Calculated properties

[DFT (r2SCAN)] reduced-density amorphous InGaZnO4 (ρ = 5.24 g cm⁻³), O atom (bonded to 2 In and 2 Ga; 3.19 Å from the defect) at an O vacancy (charge +2; the missing O was bonded to 1 In and 2 Ga; nearest metals Ga at 1.9 Å, Ga at 2.2 Å, In at 2.7 Å, Ga at 3.2 Å and Zn at 3.5 Å) (remark: not checked against measurements; a learned potential made the glass; without the cell's charged background, about 0.2 eV higher per unit of positive charge; with the core hole its sign may differ): initial-state O 1s core-level shift (CLS) from the mean O binding energy in the defect-free film = 0.48 eV, initial-state chemical shift of the O 1s XPS binding energy from the same atom's defect-free value = 0.08 eV